{"compound": "NH₂- and NH-containing a-Si₃N₄ in a rearranged atomic configuration", "system": "one impact of a neutral 25 eV Ar atom, incident along the normal, aimed at a point 0.1 Å from the highest Si atom, on a line that passes 0.60 Å from H 0.7 Å above the top and 0.66 Å from N at the top, slab at 0 K, at the moment of the greatest force on the projectile", "method": "r2SCAN molecular dynamics", "remark": "the total energy wasn't well conserved; one trajectory, not a mean; a learned potential made the glass", "kinetic energy (KE) of the impinging particle [eV]": 12.80}
{"compound": "hydrogenated amorphous silicon carbonitride (SiCN:H) with 39% H (modelled as Si36N22C28H54)", "system": "reaction Si-H + H2 → Si-H + H2 of one molecule with one Si-H bond, at one 1.48 Å bond picked for a low transition state, with the attacked Si bonded to 1 H and 3 C, and the leaving H to 1 Si", "method": "r2SCAN+rVV10", "remark": "barely checked against measurements; the glass is a bond-switching model; other bonds change too; probably about 0.2 eV too low, to judge by coupled cluster on molecules; the highest of 2 saddles", "barrier height ΔE‡ relative to the infinitely separated molecule and glass [eV]": 1.80, "reaction barrier measured from the molecule's most stable state beside the bond [eV]": 1.60}
{"compound": "TiN", "space_group": "Fm3̄m, cubic", "system": "cleavage on the (211) plane, cut between atomic planes 0.86 Å apart, with Ti and N outermost on both sides", "method": "r2SCAN+rVV10 on r2SCAN geometries", "remark": "not checked against measurements; r2SCAN probably overstates the clean faces' magnetism", "Griffith work of fracture after relaxation in a 1×1 in-plane cell (both fracture surfaces together) [J/m2]": 6.61, "ideal work of separation W_sep to create two unrelaxed surfaces [J/m2]": 8.66, "peak cohesive stress in unrelaxed cleavage, approximated by the stress at r2SCAN's peak-stress opening [GPa]": 55.8}
{"compound": "cristobalite-like GeSe₂", "space_group": "I4̄2d, tetragonal", "system": "germanium-site magnesium", "method": "DD-RSH-CAM", "shortest Mg–Se bond length, q = 0 [Å]": 2.44, "off-center displacement of Mg (charge state 0) [Å]": 1.59, "shortest Mg–Se bond length, q = -2 [Å]": 2.53, "off-center displacement of Mg (charge state -2) [Å]": 0.01}
{"compound": "C", "space_group": "Fd3̄m, cubic", "system": "substitutional platinum impurity, charge +1, 1 unpaired electron, no free-carrier scattering", "method": "HSE06 (partly with r2SCAN force constants) + T-matrix and Boltzmann transport", "remark": "the same calculation in r2SCAN missed its lab check on dopants that give free carriers; leaves out scattering by the defect's spin or reorientation; rough, as it's largely extrapolated to long waves; rough, as its electronic state depends on the k-points; the force constants are rough", "kL (300 K, defect conc. 1e21 cm⁻³) [W/m·K]": 65.5}
{"compound": "Co", "space_group": "Fm3̄m, cubic", "system": "nitrogen in an interstitial position, ferromagnetic, under 1 bar of N2, if no compound forms", "method": "RPBE", "remark": "this method missed its lab check on heats of solution", "log₁₀ ceq (dissolved N atoms per host atom, T = 100 °C)": -14.2, "log₁₀ ceq (dissolved N atoms per host atom, T = 400 °C)": -9.9, "log₁₀ ceq (dissolved N atoms per host atom, T = 800 °C)": -7.8}
{"compound": "phosphorus at the (112̄4)[11̄00] symmetric tilt grain boundary in hcp ruthenium", "system": "one solute atom per 0.65 nm²", "method": "PBEsol", "remark": "only its sign in r2SCAN was checked against measurements", "effect of solute on work of separation, per solute atom, Rice-Wang (positive = cohesion-enhancing, negative = embrittling), ground-state solute site on either fracture surface [eV]": -1.13}
{"compound": "the reaction Co(tmeda)Cl* → CoCl* + tmeda* on Al/Co-terminated CoAl(110)", "system": "tmeda: tetramethylethylenediamine", "method": "harmonic transition-state theory on optB88-vdW//rev-vdW-DF2", "remark": "the same calculation in rev-vdW-DF2 missed its lab check on barriers; the program warned about an electronic state; only an estimate, as no saddle converged", "log₁₀(k_−1/s⁻¹), reverse step, per site with θ = 1 for each reacting adsorbate, T = 300 °C": 8.4}
{"compound": "InGaZnO₄ in the amorphous state", "system": "Ga atom (with a share of the trapped electrons; neighbours O at 1.87, 1.90 and 1.93 Å; nearest metal Zn at 2.62 Å; 1.82 Å from the defect) at an O vacancy (charge 0; the missing O was bonded to 1 Ga and 3 Zn; nearest metals Zn at 1.7 Å, Zn at 1.8 Å, Ga at 1.8 Å, Zn at 2.6 Å and In at 3.4 Å)", "method": "HSE06 on r2SCAN geometries", "remark": "such values missed their lab check; a learned potential made the glass", "⁷¹Ga C_Q [MHz]": -16.4, "electric field gradient asymmetry parameter": 0.26}
{"compound": "N₂ on O-precovered Mo(110) (half monolayer, threefold hollows, 2×1 periodicity)", "system": "coverage 0.89 per nm², intact", "method": "vdW-DF2", "minimum N-Mo distance between adsorbate N and surface Mo [Å]": 2.29}
{"compound": "amorphous SiO₂ with 4.1×10¹⁴ OH/cm²", "system": "reaction O-H* + HfCpCl3 → O-HfCl3* + CpH (HfCpCl3 = trichloro(cyclopentadienyl)hafnium), 1.45 nm² cell, gas at 10 Pa", "method": "transition-state theory on r2SCAN+rVV10", "remark": "this method missed its lab check on sticking probabilities; one patch of a glass that a learned potential made; the adsorbed and transition states count from slightly different forms of the surface; the reference surface relaxed to a lower form; the slab has a lower form; with estimated vibrations", "lg(A/s⁻¹) for the forward reaction of the adsorbed reactant, T = 250 °C": 12.6, "log10 of the surface reaction rate constant relative to the adsorbed state, k in s⁻¹, T = 250 °C": 2.8}
{"compound": "amorphous TiO2 with 4.1 OH per nm²", "system": "reaction C3H9Si* + H2O → C3H10OSi + H* at a full inhibitor layer of (dimethylamino)trimethylsilane (bound by SiMe3(NMe2) + H* → SiC3H9* + C2H7N; 3.4 per nm²), 1.46 nm² cell, gas at 10 Pa", "method": "transition-state theory on HSE06-D3(BJ)//r2SCAN+rVV10", "remark": "r2SCAN+rVV10 missed its lab check on layers' densities and losses; one patch of a glass that a learned potential made; with estimated vibrations", "log10 of the net rate per site in s⁻¹ at 150 °C, ignoring competing reactions": -10.2, "log10 of the net rate per site in s⁻¹ at 250 °C, ignoring competing reactions": -8.1, "log10 of the net rate per site in s⁻¹ at 350 °C, ignoring competing reactions": -6.7, "log10 of the net rate per site in s⁻¹ at 450 °C, ignoring competing reactions": -5.6}
{"compound": "reaction W(C₆H₆)(CO)₂(g) + e⁻ → W(C₆H₆)(CO)⁻(g) + CO(g)", "method": "PBE0-D3(BJ)//ωB97X-D3(BJ)", "remark": "not checked against measurements; a ground state's spin is unsure", "reaction threshold energy from thermochemistry at 0 K [eV]": 1.63}
{"compound": "LaBi", "space_group": "Fm3̄m, cubic", "method": "PBEsol + Boltzmann transport with electron-phonon scattering", "remark": "the same calculation in r2SCAN missed its lab check on Hall coefficients for a constant mean free path; without dispersion, so weakly bound layers or chains may lie too far apart; may not be converged; the functionals disagree on the Hall coefficient's sign", "ordinary low-field Hall coefficient RH at 295 K (negative for electrons) [×10⁻¹⁰ m³/C]": 3.69, "μ_Hall (T = 295 K, e-ph scattering only) [cm²/Vs]": 8.7}
{"compound": "oxidation of the Si–H bond in the silicon cluster model Si(SiH₃)₂F–H by HO₂⁻ in aqueous solution", "system": "3 further explicit waters, etchant at 1 mol/L, multistep oxidation", "method": "B3LYP-D4/C-PCM", "remark": "this method missed its lab check", "ΔG(lower → upper point) at T = 25 °C using the barrier-determining pair from ωB97M-V [kJ mol⁻¹]": 46.3}
{"compound": "amorphous In-Ga-Zn oxide (In:Ga:Zn = 1:1:2)", "system": "O atom (neighbours Zn at 1.98 Å (which has 4 O), Zn at 2.01 Å (4 O), Zn at 2.12 Å (4 O), In at 2.25 Å (5 O); 2.31 Å from the defect) at interstitial H (charge 0; as H on metal; nearest metals Zn at 1.8 Å, Zn at 2.4 Å, Zn at 2.4 Å, Zn at 2.7 Å and Zn at 3.1 Å)", "method": "r²SCAN", "remark": "a learned potential made the glass; this form is never the stable one in HSE06", "integrated s spin density within the atom's PAW sphere [electrons]": 0.006, "p contribution to the atom's net spin in its projector augmented-wave (PAW) sphere [electrons]": 0.127}